First-principles data

According to ωB97M-V/C-PCM//B3LYP-D4, the reaction in which HO₂⁻ in water oxidizes the silicon–silicon bond of the Si model cluster SiHF₂-SiH₃ (3 additional explicit water molecules, 1 M etchant, stepwise oxidation) (remark: this method missed its lab check) has a relative free energy of the product complex (PC) at 25 °C, with the sum of the isolated reactants set to zero of -611.1 kJ/mol.
According to r2SCAN+rVV10 with PBEsol's Born charges and ε∞, perovskite SrTiO3 with 2 Hf for Ti in 8 formula units (one quasi-random cell, stress-free, space group Cc, pseudocubic axes a ≤ b ≤ c, single domain at 0 K and fixed strain) (remark: this method missed its lab check; a very soft mode makes the permittivity uncertain along one axis; functionals give different space groups; the cell is polar, so this may be a frozen ferroelectric's response; omits the quantum motion that keeps real SrTiO3 non-polar) has an orientationally averaged static dielectric constant of 237, a static dielectric constant ε0 in the a direction of 330, a static dielectric constant along b of 330 and a static permittivity parallel to the c axis of 51.7.
At the scalar-relativistic MP2 level, a free pair of neutral cadmium and barium atoms (lowest-energy spin-unrestricted solution found) (remark: less sure, as one determinant describes the pair poorly; unlike r2SCAN's) shows a number of unpaired electrons (nα − nβ) at r = 0.6 Å of 2 and a number of unpaired electrons (nα − nβ) at r = 3.25 Å of 0.00.
According to RPBE on rescaled r2SCAN geometries, a free-standing (100) slab, 1.1 nm thick, of molybdenum (Mo) in Im3̄m (slab of 7 atomic layers, ordered H adlayer (10.1 atoms/nm²) on the top surface, 300 K, transport along [001]) (remark: not checked against measurements) has a ballistic conductance normalised to width of 13.1 G₀/nm, an area-specific ballistic conductance G_bal/A of 0.916 ×10¹⁵ S/m², a conductance per unit cross section relative to bulk in the ballistic limit of 0.735 and a ratio of electrical conductivity to that of the bulk for a common constant relaxation time of 0.403.
According to transition-state theory with Eckart tunneling on ωB97M-V//ωB97X-D3(BJ), the gas-phase reaction HfI4 + Si(OH)(OSiH3)3 → Hf(OSi(OSiH3)3)I3 + HI (second reactant: a molecular model of a lone silanol; surface modeled: silica) (remark: not checked against measurements; another of the model's groups binds in the highest saddle, which may lie too low; overstated, as the saddle lies below the reactants) has a decadic logarithm of the reaction rate constant in cm³ per molecule per second at 100 °C in the high-pressure limit of -15.2, a decadic logarithm of the reaction rate constant in cm³ per molecule per second at 200 °C in the high-pressure limit of -15.6, a decadic logarithm of the reaction rate constant in cm³ per molecule per second at 300 °C in the high-pressure limit of -15.9 and a decadic logarithm of the reaction rate constant in cm³ per molecule per second at 400 °C in the high-pressure limit of -16.0.
According to PBE0-D3(BJ)//ωB97M-V, the gas-phase reaction BiI3 + H2O → BiI2(OH) + HI (remark: not checked against measurements; the saddle lies below the separated products; the barrier from the reactants' complex may be much higher) has an enthalpy of activation at 298 K (one step, relative to separated reactants) of 75.4 kJ/mol.
At the HSE06 on r2SCAN geometries level, a Ga atom (neighbours O at 1.83, 1.93, 2.10 and 2.13 Å; H at 1.63 Å; nearest metal Zn at 2.79 Å; 1.63 Å from the defect) at an O vacancy holding two H (charge 0; as two H on metals; the missing O was bonded to 2 In, 1 Ga and 1 Zn; nearest metals Ga at 1.7 Å, Zn at 2.1 Å, In at 2.5 Å, In at 2.8 Å and Ga at 2.9 Å) in amorphous InGaZnO₄ with a low mass density of 5.53 g cm⁻³ (remark: such values missed their lab check; a learned potential made the glass) shows a ⁷¹Ga quadrupole coupling C_Q (eQV_zz/h) of 25.2 MHz and a quadrupolar asymmetry of 0.33.
According to HSE06 on r2SCAN geometries, a single interstitial Cs atom in a-Al₂O₃ (EF halfway between the valence and conduction band edges) (remark: not checked against measurements; a learned potential made the glass) has an energetically favored charge state of 1 e.